{"compound": "BaSrTiSnO6", "space_group": "I-4", "method": "rigid-ion Morse (force field)", "remark": "doubtful: the cell and its end members may not have kept one structure", "mixing enthalpy with respect to I4/m Sr2TiSnO6 and I4/m Ba2TiSnO6 [meV per atom]": 4.222}